When ordered Ba₀.₂Sr₀.₈O (R3̄m) is calculated with r2SCAN meta-GGA, the formation energy is -2.9 eV per atom. When Nb₂WO₈ (Pmn2₁) is calculated with r2SCAN meta-GGA, the formation energy is -2.7 eV per atom. We ran r2SCAN meta-GGA on Sr₂La₂Sc₂GeSiO₁₂ (R3) and found that its formation energy is -3.3 eV per atom. We ran r2SCAN meta-GGA on MnPd₅Cd₄ (P4/mmm) and found that its formation energy is -0.5 eV per atom. We ran r2SCAN meta-GGA on TaMnGa6 (P4/mmm) and found that its formation energy is -0.1 eV per atom. We ran r2SCAN meta-GGA on Be₈Ge₈BiP₁₅ (P1) and found that its formation energy is -0.3 eV per atom. We ran r2SCAN meta-GGA on V₂MnB₂ (P4/mbm) and found that its formation energy is -0.7 eV per atom. We ran r2SCAN meta-GGA on Ra₂Hf₂Si₃O₁₂ (P2₁3) (non-spin-polarized) and found that its formation energy is -3.4 eV per atom. We ran DFT (PBEsol) on ScNb₃O₆ (P6₃/mcm) and found that its formation energy is -2.8 eV per atom. We ran r2SCAN meta-GGA on TiAs2O7 (P21/c) and found that its formation energy is -1.9 eV per atom. When Mg₄Cd₄Zn₇GeSe₁₆ (C2) is calculated with r2SCAN meta-GGA, the formation energy is -0.9 eV per atom. When Pt₆InGa₅ (Pmmn) is calculated with r2SCAN meta-GGA, the formation energy is -0.7 eV per atom. When Sr6MgCo2WO14 (P4/n) is calculated with r2SCAN+U, the formation energy is -2.6 eV per atom. When Hf4CN2 (C2/m) is calculated with r2SCAN meta-GGA, the formation energy is -1.4 eV per atom. When NbPd₂Pt (Pmn2₁) is calculated with r2SCAN meta-GGA, the formation energy is -0.6 eV per atom. When TiCrFe₂Sb₂ (I4̄2d) is calculated with DFT (PBEsol), the formation energy is -0.2 eV per atom.